Calculated properties

Formula & Space group & Case & Theory & Result \\
\hline
(001) Ca$_{3}$RhSn$_{3}$ surface & C2/m & thickness t = 14.2 Å & r2SCAN meta-GGA & density of electronic states g(E) within roughly 0.2 eV on either side of the Fermi level 0.513 states/eV per atom \\
monoclinic As$_{2}$Te$_{3}$ & - & $\mathrm{Mo_{As}}$ center (6-fold site), doped with 25% molybdenum & rMS-RPBEl & computed HOMO-LUMO energy gap ΔE$_{HL}$ 0.000 eV \\